First-principles data

Al2SeS, sheet, on the lattice of Ga2SeS by DFT (PBE) → calculated E_g^dir 2.620 eV
IrNi4Si10 (Immm) by DFT (PBE) → volume 13.8 Å^3/atom